Simulation summary

According to ωB97M-V//ωB97X-D3(BJ), gaseous TiCl4(thf) (name: tetrachloro(tetrahydrofuran)titanium) has a Ti 3d share of the extra electron's orbital in the relaxed anion of 76 %, a Cl 3p share of the extra electron's orbital in the relaxed anion of 16 %, a share of the extra electron's orbital in the relaxed anion that lies outside the free atoms' occupied shells of 7 % and a root-mean-square radius of the extra electron's orbital in the relaxed anion of 1.3 Å.